Calculated properties

ordered Sn0.25Si0.75O2 (No. 5), at a pressure of 6 GPa by PBEsol -> calculated band gap E_g 3.26 eV